{"formula": "Ca3Hf2ZrBi6", "sg": "C2/m", "xc": "DFT (LDA)", "remark": "doubtful: it includes the strain energy of another functional's geometry", "energy of mixing from CaZrBi2 and CaHfBi2 in the R-3m structure [meV/atom]": -0.115}